Task: estimate the optB86b-vdW on r2SCAN geometries result for vacancy-mediated manganese diffusion in ditantalum nitride (P-31m) (Ta-site substitutional–vacancy pair, vacancy also on the Ta site) (remark: not checked against measurements; activation energies built on it missed their lab check).
Answer: migration barrier within the (001) plane 3.00 eV, upper-bound activation energy for migration in three dimensions 3.47 eV and maximum saddle-point energy of the dopant-moving jumps, with the lowest dopant–vacancy pair as zero 2.02 eV

Q: What does r2SCAN meta-GGA give for Cr migration by the vacancy mechanism in C54 TiSi2 (Fddd) (path: the lowest for long-range travel along one line, on Ti's site, paired with a vacancy of Ti) (remark: not checked against measurements)?
A: The migration barrier is 4.01 eV.

Task: estimate the DFT (PBEsol) result for substitutional Mo on the Al sublattice paired with a single Al vacancy in AlMo₃ (Pm-3n) (remark: the same calculation in r2SCAN missed its lab check on diffusion in compounds).
Answer: migration barrier 3.76 eV and sum of defect formation energy and migration barrier, stoichiometric crystal at 300 °C 8.23 eV

Task: estimate the RPBE result for the Cu adatom on Al/Cu-terminated θ-CuAl2(101) (top atoms shifted to the lowest form found in the cut's own cell) (remark: the same calculation in r2SCAN missed its lab check on pure metals' adatoms; its lowest form is Cu on Al's site plus Al adatom; a lower path may exist; this form of the face wouldn't be stable in equilibrium; the path runs obliquely to this direction).
Answer: migration barrier along [-1-11] 0.88 eV, Q_∥ (E_f + E_m) for diffusion parallel to [-1-11], stoichiometric crystal at 300 °C 1.04 eV, barrier height for diffusion in the [-1-11] direction (lowest metastable state on the path taken as zero) 0.72 eV, migration energy perpendicular to [-1-11] 0.88 eV, activation energy Q for diffusion transverse to [-1-11], formation plus migration, at exact stoichiometry and 300 °C 1.04 eV and migration energy perpendicular to [-1-11] referenced to the lowest metastable state on the path 0.72 eV

Task: estimate the r2SCAN meta-GGA result for diffusion of the interstitial H in bulk CsCl-type NiAl (remark: not checked against measurements).
Answer: migration energy 0.55 eV

Task: estimate the r2SCAN meta-GGA result for diffusion of the Si self-interstitial along the (114)[1-10] symmetric tilt grain boundary in C11b WSi2 (remark: not checked against measurements).
Answer: migration barrier along [1-10] 0.29 eV

Task: estimate the DFT (PBEsol) result for H migration by the interstitial mechanism in wurtzite AlN (P63mc) (path: the lowest for long-range travel within one plane, charge +1) (remark: not checked against measurements).
Answer: migration barrier 0.65 eV

Task: estimate the DFT (PBEsol) result for a vacant Ta site on the Si–Ta-terminated (11-20) surface of TaSi₂ in the C40 structure (most stable termination, unreconstructed) (remark: the same calculation in r2SCAN missed its lab check on pure metals' adatoms; a lower path may exist; a lower form of the defect may exist; this ideal face wouldn't be stable in equilibrium).
Answer: migration barrier along [001] 4.10 eV

Q: What does PBEsol on r2SCAN geometries give for Agᵢ migration in dimolybdenum nitride (I4₁/amd) (remark: not checked against measurements; the host's order may not be its lowest; the perfect host can distort, which makes this less sure; a lower, rearranged form of the interstitial may be missing)?
A: The E_m (3D) is 2.22 eV and the transition-state solution energy of Ag, highest saddle, vs. elemental bulk Ag is 7.97 eV.

Task: estimate the r2SCAN meta-GGA result for Te migration by the vacancy mechanism in 4H-SiC (P63mc) (path: the lowest for long-range travel within one plane, on Si's site, paired with a vacancy of Si, charge +1) (remark: not checked against measurements).
Answer: migration barrier 5.64 eV

Task: estimate the HSE06 on r2SCAN geometries result for Cu migration by the interstitial mechanism in Ti2CN (I41/amd) (an ordered alloy) (remark: not checked against measurements; a hybrid on so coarse a k-mesh is unreliable in a metal).
Answer: migration energy along [100] 1.47 eV

Q: What does optB86b-vdW on r2SCAN geometries give for vacancy-mediated chromium diffusion in scandium trialuminide (Pm-3m) (Al-site substitutional–vacancy pair, vacancy also on the Al site) (remark: not checked against measurements; activation energies built on it missed their lab check)?
A: The E_m (3D) is 1.23 eV and the maximum saddle-point energy of the dopant-moving jumps, with the lowest dopant–vacancy pair as zero is 1.23 eV.